With DFT-PBE, we obtain for Ga on the Ge site (GaGe) in ordered Ge₀.₂₅Si₀.₇₅ (R3m, #160) (1-in-7 replacement) (remark: doubtful: the k-points may have missed a band edge, or a crossing of bands) a calculated width of the largest electronic gap close to EF of 0.446 eV and a calculated energy gap between occupied and unoccupied states of 0.000 eV.